Calculated properties

Formula & Case & Functional & Remark & ΔE$_{r}$ (each adsorbed species calculated separately) [eV] \\
\hline
the reaction CH3CH2OH* → CH3CH2O* + H* on Ir(111) precovered with 7.8 Cl per nm² & 1.03 nm² cell & r²SCAN+rVV10//rev-vdW-DF2 & not checked against measurements; the layer rearranges into a higher form than its reference, and a lower one may exist; the search may have missed a lower arrangement of the layer & 1.11 \\
the reaction AlHI* → AlH* + I* on Al-terminated NiAl(100) & - & r²SCAN+rVV10//rev-vdW-DF2 & this method puts whole depositions too far uphill & -0.50 \\
decomposition of chemisorbed or physisorbed CH$_{3}$N to surface-bound CH$_{2}$N and H on Al/Ru-terminated RuAl(110) & - & optB88-vdW//rev-vdW-DF2 & not checked against measurements & -0.17 \\
N2H4* → NH2NH* + H* on Rh(211) precovered with 5.6 Cl/nm² & surface cell area 1.07 nm² & optB88-vdW//rev-vdW-DF2 & not checked against measurements & 0.31 \\